When Rb₃OCl (#140) is calculated with HSE06, the ΔE_f is -1.34 eV/atom.
When the rubidium lead sulfide Rb₂Pb₂S₃ (#199) is calculated with PBEsol, the ΔE_f is -0.75 eV/atom.
We ran PBE on TbCoO3 (Pnma) and found that its ΔE_f is -2.27 eV/atom.
When NiFe4Ti3O12 (P1) is calculated with r²SCAN+U, the ΔE_f is -2.32 eV/atom.
We ran PBE on the tantalum platinum boride Ta₅PtB₃ (#63) and found that its ΔE_f is -0.68 eV/atom.
When the magnesium beryllium telluride MgBeTe₂ (#122) is calculated with r²SCAN+rVV10, the ΔE_f is -0.71 eV/atom.
When Mg6PtO8 (Fm-3m) is calculated with r²SCAN+rVV10, the ΔE_f is -2.57 eV/atom.
We ran r²SCAN+U on CrTcSbO₆ (#113) and found that its ΔE_f is -1.91 eV/atom.